Computed values

LaAu2ZnGe (No. 119)
functional: DFT-r2SCAN
volume: 21.0 Å³/atom